Q: What does r²SCAN+rVV10 give for the reaction S-H* + SiH3(NiPr2) → S-SiH3* + HNiPr2 (first ligand exchange) on zinc-blende ZnS(110) at full H$_{2}$S coverage (one per top Zn), one third dissociatively adsorbed as SH and H (cell cross-section 1.22 nm² parallel to the surface) (remark: this method missed its lab check on barriers; a barrierless path may exist; a lower path may exist; the path ends above the lowest product, and the step's own rise may be far lower; the reference surface relaxed to a lower form)?
A: The overall kinetic barrier for reaction and desorption (largest cumulative climb between any state and a later one) is 1.19 eV.

Q: What does rev-vdW-DF2 give for the reaction Co(Me-amd)2* → Co(CH3NC(CH2)NCH3)(Me-amd)* + H* on Si-terminated CoSi2(111) precovered with 5.4 CH3 per nm² (1.49 nm² cell, Me-amd: N,N'-dimethylacetamidinate) (remark: this method missed its lab check on clean surfaces' barriers; the surface itself rearranges)?
A: The E$_{TS}$ relative to the gas-phase reactant is -1.48 eV and the ΔE$_{a}$,app (covered − clean), with gas-phase reference states is 1.94 eV.